At the HSE12s level, Ni2Sc2Si in Immm (-1.5% biaxial strain in the (001) plane) shows a volume of 15 Å^3/atom.

According to DFT (PBEsol), AsBiNbTa in Pc has a volume of 20 Å^3/atom.

At the DFT (PBEsol) level, ScGeSb in P4/nmm shows an elastic stiffness c33 of 141.9 GPa, an elastic stiffness c44 of 58.99 GPa, a directionally averaged bare plasma frequency of 5.369 eV, an ab-plane unscreened plasma frequency of 6.121 eV, an orientationally averaged ρλ figure of merit of 11.21 10⁻¹⁶ Ω m² and a resistivity–mean free path product in the basal plane of 9.046 10⁻¹⁶ Ω m².

According to DFT (r2SCAN), FePdPt2 in P4/mmm (-1.5% uniaxial strain along [110]) has a unit-cell edge length a of 3.859 Å, a lattice constant c of 3.899 Å, a D_calc of 15.80 g/cm3, an average nearest-neighbor distance of 2.707 Å, a minimum first-shell distance around Fe of 2.707 Å and a largest Fe–ligand distance in the first coordination shell of 2.751 Å.

According to DFT (r2SCAN), CdN6 in C2 has an εs of 8.

According to DFT (r2SCAN), Ir2O8TaV in Immm (-1% biaxial strain in the (001) plane) has a largest Ir–ligand distance in the first coordination shell of 1.996 Å and a strain perpendicular to the (001) plane of 0.408 %.

At the MACE-MPA-0 (machine-learned potential) level, Al4In2P3Sb3 in P3m1 (-3% biaxial strain in the (11-20) plane) shows a volume of 26 Å^3/atom.

At the HISS level, PdRh2 in P-3m1 shows a mean density of states in a window of roughly ±0.2 eV centred on EF of 0.943 states/eV per atom and an average electron speed at the Fermi level of 4.893 10⁵ m/s.

At the optB88-vdW level, AlInN4Sc2 in C2/m (remark: doubtful) shows a conduction-band effective mass of 0.63 m_0.

According to DFT (r2SCAN), nine-layer rhombohedral BaO3Ru (+5.4% shear strain between [1-100] and [11-20]) has an average nearest-neighbor distance of 2.149 Å, a minimum first-shell distance around Ba of 2.809 Å and a largest Ba–ligand distance in the first coordination shell of 3.001 Å.

According to DFT (r2SCAN), γ-Ge3N4 in Fd-3m (-1% uniaxial strain along [001]) has a volume of 10 Å^3/atom.

According to optB88-vdW, BiI2LuO2 in P4mm has a volume of 24 Å^3/atom.

According to DFT (r2SCAN), N6NbTa5 in Imm2 has an electron-phonon coupling strength λ of 0.117 and an electronic mean free path at T = 300 K of 32.82 nm.

According to hybrid DFT (HSE06), GePdSi in I4mm has a mean density of states in a window of roughly ±0.2 eV centred on EF of 0.401 states/eV per atom and an average electron speed at the Fermi level of 9.233 10⁵ m/s.

According to DFT (PBEsol), Ca2HgP2 in I4/mmm has a lowest Γ-point phonon frequency excluding acoustic modes (imaginary reported as negative) of 56.25 cm⁻¹.

According to DFT (PBEsol), C2Ge2Pb5Sn in R3m (remark: without LO-TO splitting) has a highest optical phonon frequency at Γ of 507 cm⁻¹.

At the hybrid DFT (HSE06) level, AlIrRuTa in Pmmm (on the lattice of TaRuIrCo) shows a mean density of states in a window of roughly ±0.2 eV centred on EF of 0.477 states/eV per atom and an average electron speed at the Fermi level of 5.821 10⁵ m/s.

According to DFT (r2SCAN), H8PdPtSr2 in C2/m has a conduction-band effective mass of 0.32 m_0.

At the DFT (PBEsol) level, ScAgO2 in P63/mmc (+0.5% biaxial strain in the (0001) plane) (remark: without LO-TO splitting) shows a highest optical phonon frequency at Γ of 670 cm⁻¹.

At the DFT (r2SCAN) level, AlLaSSe in Pm (+1.6% biaxial strain in the (001) plane, other dimensions held) shows a total energy per atom referenced to zero strain of 5.684 meV/atom and a mean in-plane stress (negative in compression) of 2.280 GPa.

At the DFT (PBEsol) level, O4PdS in C2/c (remark: without LO-TO splitting) shows a highest optical phonon frequency at Γ of 1108 cm⁻¹.

At the HISS level, N3ScZr2 in C2/m shows a calculated bandgap of 0.0 eV.

According to hybrid DFT (HSE06), O2Rb2Sr in P-3m1 has a calculated minimum direct energy gap of 0.962 eV.

According to r²SCAN-L, Si5GeSn4 in R3m has a calculated bandgap of 0.0 eV.